First-principles data

bare m-HfO$_{2}$(-111) surface, ordered monolayer of the amine C10H6F17N (R-NH2 → RNH2*, R = 1H,1H,2H,2H-perfluorodecyl) by BEEF-vdW on rev-vdW-DF2 geometries (remark: this kind of calculation missed its lab check) -> surface density that minimises the energy per molecule, of the two values 2.29 and 3.44 2.29 molecules/nm²
bare anatase TiO2(101), ordered monolayer of the sulfonic acid C18H38O3S (R-SO3H → RSO3* + H*, R = octadecyl, H* on a surface anion) by rev-vdW-DF2 (remark: this kind of calculation missed its lab check) -> surface density that minimises the energy per adsorbed molecule (2.58, 3.45 and 5.17 compared) 2.58 molecules/nm²
surface-hydroxylated alpha-Al$_{2}$O$_{3}$(0001) with bridged OH groups at an areal density of 15.3 nm⁻², ordered monolayer of the silanetriol C12H12O3Si (O-H* + R-Si(OH)3 → O-Si(OH)2R* + H2O, R = biphenyl-4-yl) by r²SCAN+rVV10 on rev-vdW-DF2 geometries (remark: this kind of calculation missed its lab check; the silanes aren't cross-linked) -> surface density that minimises the energy per molecule, of the two values 3.41 and 5.11 3.41 molecules/nm²
bare (100) surface of TiN, ordered monolayer of the alkyne C14H26 (R-C≡CH → RCC* + ½ H2, R = dodecyl) by rev-vdW-DF2 (remark: this kind of calculation missed its lab check) -> surface density that minimises the energy per adsorbed molecule (3.2, 3.74 and 4.48 compared) 3.20 molecules/nm²
H/Si(100)-(2×1) (1 H on each dimer atom), ordered monolayer of the alkene C8H7F9 (Si-H* + R-CH=CH2 → Si-CH2CH2R*, R = 1H,1H,2H,2H-perfluorohexyl) by optB88-vdW on rev-vdW-DF2 geometries (remark: this kind of calculation missed its lab check) -> surface density that minimises the energy per molecule, of the two values 2.26 and 3.38 3.38 molecules/nm²
hydroxylated (0001) surface of α-quartz SiO$_{2}$ (geminal silanols, 9.7 OH/nm²), ordered monolayer of the aminosilane C14H16F17NSi (O-H* + R-SiMe2(NMe2) → O-SiMe2R* + HNMe2, R = 1H,1H,2H,2H-perfluorodecyl) by optB88-vdW on rev-vdW-DF2 geometries (remark: this kind of calculation missed its lab check) -> surface density that minimises the energy per adsorbed molecule (1.95, 2.44 and 3.25 compared) 1.95 molecules/nm²
bare Cu(111) substrate, ordered monolayer of the carboxylic acid C19H38O2 (R-COOH → RCOO* + ½ H2, R = octadecyl) by optB88-vdW on rev-vdW-DF2 geometries (remark: this kind of calculation missed its lab check) -> surface density that minimises the energy per adsorbed molecule (3.64, 4.55 and 5.21 compared) 5.21 molecules/nm²
bare Ru(0001), ordered monolayer of the carboxylic acid C13H10O2 (R-COOH → RCOO* + ½ H2, R = biphenyl-4-yl) by r²SCAN+rVV10 on rev-vdW-DF2 geometries (remark: this kind of calculation missed its lab check) -> surface density that minimises the energy per adsorbed molecule (3.17, 3.97 and 4.54 compared) 4.54 molecules/nm²
bare m-WO$_{3}$(001) surface, ordered monolayer of the phosphonic acid C11H25O3P (R-PO(OH)2 → RPO3H* + H*, R = undecyl, H* on a surface anion) by BEEF-vdW on rev-vdW-DF2 geometries (remark: this kind of calculation missed its lab check; at one density or more, protons moved, so the layer isn't quite the equation's product) -> surface density that minimises the energy per molecule, of the two values 1.84 and 3.69 1.84 molecules/nm²
bare Mo(110) substrate, ordered monolayer of the alcohol C18H38O (R-OH → RO* + ½ H2, R = octadecyl) by BEEF-vdW on rev-vdW-DF2 geometries (remark: this kind of calculation missed its lab check) -> surface density that minimises the energy per adsorbed molecule (3.58, 4.09 and 4.77 compared) 3.58 molecules/nm²
bare monoclinic ZrO2(-111), ordered monolayer of the alcohol C18H38O (R-OH → RO* + H*, R = octadecyl, H* on a surface anion) by BEEF-vdW on rev-vdW-DF2 geometries (remark: this kind of calculation missed its lab check; at one density or more, protons moved, so the layer isn't quite the equation's product) -> surface density that minimises the energy per molecule, of the two values 2.25 and 4.51 2.25 molecules/nm²
bare (111) surface of Cu$_{2}$O, ordered monolayer of the phosphonic acid C11H23O3P (R-PO(OH)2 → RPO3H* + H*, R = undec-10-enyl, H* on a surface anion) by r²SCAN+rVV10 on rev-vdW-DF2 geometries (remark: this kind of calculation missed its lab check; a non-stoichiometric surface may be more stable; at one density or more, not every molecule is bonded to the surface; at one density or more, protons moved, so the layer isn't quite the equation's product; at one density or more, includes a rearrangement of the surface) -> surface density that minimises the energy per molecule, of the two values 3.23 and 4.84 3.23 molecules/nm²
bare Co(0001) substrate, ordered monolayer of the sulfonic acid C8H18O3S (R-SO3H → RSO3* + ½ H2, R = octyl) by optB88-vdW on rev-vdW-DF2 geometries (remark: this kind of calculation missed its lab check) -> surface density that minimises the energy per adsorbed molecule (3.17, 3.81 and 4.76 compared) 4.76 molecules/nm²
bare W(110) substrate, ordered monolayer of the phosphonic acid C18H39O3P (R-PO(OH)2 → RPO3* + H2, R = octadecyl) by BEEF-vdW on rev-vdW-DF2 geometries (remark: this kind of calculation missed its lab check) -> surface density that minimises the energy per adsorbed molecule (3.54, 4.04 and 4.72 compared) 4.72 molecules/nm²